Simulation summary

1. sodium tin trifluoride [R3̄]: r2SCAN net magnetization 0.00 μB per atom
2. B2 thallium monobromide: r2SCAN+rVV10 Tl s character of the valence band edge 32 %
3. OsIr [P-6m2], no spin: r2SCAN ΔH_f 0.03 eV per atom
4. Li₃TlO₂ [P2₁/m]: r2SCANh theoretical direct band gap 2.31 eV, mass density 5.92 g/cm^3